EuIr4Al (Cmmm) by DFT (r2SCAN) => magnetic moment 0.9 μ_B/atom
Zr3Ta5V16 (P-43m) by DFT (r2SCAN) => formation enthalpy 0.0 eV per atom
Li4Eu3Sb4 (Immm) by DFT (r2SCAN) => magnetic moment 1.9 μ_B/atom
LiMgNiTeO6 (P1) by r²SCAN+U => formation enthalpy -1.8 eV per atom
Hf2Pt2InSb (I-42d) by DFT (PBE) => magnetic moment 0.0 μ_B/atom
CoMnS2 (R3m) by DFT (r2SCAN) => formation enthalpy -0.8 eV per atom
NaTl2VSe4 (I-42m) by r²SCAN+rVV10 => formation enthalpy -0.8 eV per atom
KBeSi (P-6m2) by DFT (r2SCAN) => atomic volume 24 Å³/atom
La3Mg2SbO9 (P1) by hybrid DFT (HSE06) => calculated direct band gap 4.92 eV
Ag2SrSiS4 (I-42m) by r²SCAN+rVV10 => magnetic moment 0.0 μ_B/atom
ZnAsO2Cl (P21) by HSE06+D3 => magnetic moment 0.0 μ_B/atom
CsCu3P2 (P63/mmc) by DFT (r2SCAN) => ρ 4.12 g/cm^3, formation energy ΔE_cp relative to the most competing phases 176 meV/atom, cohesion energy 3.30 eV per atom